{"formula": "triclinic Mn3O6Ti", "sg": "P1", "xc": "r2SCAN+U", "opposite-spin valence band edge below the VBM [eV]": 2.08, "conduction band edge splitting ΔE_c between spin channels [eV]": 1.62}
{"formula": "rhombohedral MnOs3Zr2", "sg": "R-3m", "xc": "r2SCAN meta-GGA", "mean atoms-in-molecules (AIM) basin volume for Zr [Å³]": 13.4, "mean atoms-in-molecules (AIM) basin volume for Mn [Å³]": 11.6, "mean atoms-in-molecules (AIM) basin volume for Os [Å³]": 20.1}
{"formula": "orthorhombic Cl6Li2Nb", "sg": "Pnnm", "xc": "r2SCAN meta-GGA", "electron DOS mass m_de [m₀]": 5.2, "300 K effective density of conduction-band states N_C [cm⁻³]": 2.9e+20, "separation between the lowest conduction band and the next one of the same spin [eV]": 0.00, "effective hole mass for density of states calculations [m₀]": 20, "effective DOS N_v (T = 300 K) [cm⁻³]": 2.3e+21, "energy separation to the next valence band of the same spin [eV]": 0.00}
{"formula": "Ba3AgTl2", "sg": "Cmmm", "xc": "r2SCAN meta-GGA", "barium 5d density of states at the Fermi energy per eV per barium atom": 0.50, "silver 4d density of states at the Fermi energy per eV per silver atom": 0.016, "thallium 6s density of states at the Fermi energy per eV per thallium atom": 0.035, "thallium 6p density of states at the Fermi energy per eV per thallium atom": 0.47}
{"formula": "Rh(O2)F4", "sg": "P-1", "xc": "r2SCAN+rVV10", "electron effective mass along an axis tilted 2 degrees from [10−1] [m₀]": 1.8, "effective electron mass at 26° to the a direction [m₀]": 26, "electron effective mass at 16° from the normal to the ac plane [m₀]": 41}
{"formula": "SrPd3Sn", "sg": "Imma", "xc": "r2SCAN meta-GGA", "L* value": 77, "color coordinate a*": -3, "CIELAB b*": -2, "C*": 4}
{"formula": "monoclinic Br2H6N2Pb", "sg": "C2/m", "xc": "r2SCAN+rVV10", "splitting of the top two valence bands [eV]": 0.94}
{"formula": "Sr2Al3Si4", "sg": "Cmce", "xc": "r2SCAN meta-GGA", "formation energy per atom [eV/atom]": -0.21}
{"formula": "Na2Zn(PO4)(OH)", "sg": "P21/c", "xc": "r2SCAN meta-GGA", "K/G": 2.27, "longitudinal wave velocity [km s⁻¹]": 5.33, "shear-wave speed c_s [km s⁻¹]": 2.81, "Debye-averaged speed of sound [km s⁻¹]": 3.14, "Debye temperature θ_D [K]": 411, "minimum phonon thermal conductivity [W/m·K]": 1.2}
{"formula": "cubic BiBr6Cs2Li", "sg": "Fm-3m", "xc": "r2SCAN+rVV10", "5p-projected electron count per Cs site in the occupied bands": 6.0, "centre of gravity of the occupied Cs 5p states with respect to the top of the valence band [eV]": -6.75, "6s-projected electron count per Bi site in the occupied bands": 2.0, "centre of gravity of the occupied Bi 6s states with respect to the top of the valence band [eV]": -9.26, "6p-projected electron count per Bi site in the occupied bands": 2.0, "4p-projected electron count per Br site in the occupied bands": 5.6}
{"formula": "monoclinic Al2Pd8Zr", "sg": "C2/m", "xc": "r2SCAN meta-GGA", "mean atoms-in-molecules (AIM) basin volume for Zr [Å³]": 12.5, "mean atoms-in-molecules (AIM) basin volume for Pd [Å³]": 17.7, "mean atoms-in-molecules (AIM) basin volume for Al [Å³]": 6.3}
{"formula": "ZrGeTe3Se", "sg": "Cmc21", "xc": "r2SCAN+rVV10", "effective hole mass for density of states calculations [m₀]": 0.63, "effective DOS N_v (T = 300 K) [cm⁻³]": 1.3e+19, "splitting of the top two valence bands [eV]": 0.25}
{"formula": "triclinic FeMn23O32", "sg": "P-1", "xc": "r2SCAN+U", "minimum manganese–oxygen bond distance d_min [Å]": 1.92, "minimum iron–oxygen bond distance d_min [Å]": 1.98}
{"formula": "tetragonal Ba2BiCa2SbSe", "sg": "I4mm", "xc": "r2SCAN+rVV10", "K/G": 1.58, "longitudinal wave velocity [km s⁻¹]": 3.66, "shear-wave speed c_s [km s⁻¹]": 2.14, "Debye-averaged speed of sound [km s⁻¹]": 2.38, "Debye temperature θ_D [K]": 212, "minimum phonon thermal conductivity [W/m·K]": 0.40}
{"formula": "monoclinic Ga2MgPd8", "sg": "C2/m", "xc": "r2SCAN meta-GGA", "optical dielectric constant (real part, 633 nm)": -7.3, "ε_2 at 633 nm": 17}
{"formula": "tetragonal Mn2Ta3W", "sg": "P4/mmm", "xc": "r2SCAN meta-GGA", "plasma energy ħω_p [eV]": 4.93, "v_F,rms [×10⁵ m/s]": 4.37, "λ × ρ_0 [×10⁻¹⁶ Ω m²]": 10.8, "smallest principal plasma frequency [eV]": 4.19, "ω_p,max [eV]": 5.26, "resistivity scaling figure of merit ρλ for the best axis [×10⁻¹⁶ Ω m²]": 9.59}